{"compound": "alpha-Al2O3", "space_group": "R-3c", "system": "interstitial Al, charge -2, spin 1/2, about C3 symmetry, nucleus: Al with 3 O at 1.80 Å and 1 Al at 2.25 Å, part of the defect, 2.42 Å from the atom with the most spin", "method": "r2SCAN on HSE06 geometries", "remark": "the state is in doubt; the isotropic part lacks core polarization", "²⁷Al Fermi contact coupling A_iso [MHz]": 424, "²⁷Al dipolar hyperfine coupling b (A∥ = a_iso + 2b) [MHz]": 43.5}
{"compound": "wurtzite AlN", "system": "B–vacancy defect pair (B(Al)–V(Al)), charge -2, spin 1/2, about C1 symmetry, nucleus: Al with 4 N at 1.87 to 1.92 Å, 4.29 Å from the atom with the most spin", "method": "HSE06 hybrid DFT", "remark": "the isotropic part lacks core polarization", "²⁷Al Fermi contact coupling A_iso [MHz]": 15.3, "²⁷Al dipolar hyperfine coupling b (A∥ = a_iso + 2b) [MHz]": 2.52}